Calculated properties

Compound	Case	Method	Product-state bond length of the newly formed Ge–Si bond [Å]	Product-state bond length of the newly formed Cl–Si bond [Å]
otherwise H-covered Si(001) with a (2×1) reconstruction	reaction GeCl4(g) → GeCl3* + Cl* (dissociative adsorption) at neighbouring atoms of two dimers in one row (bare Si and bare Si), 2.36 nm² simulation cell	r2SCAN+rVV10	2.39	2.08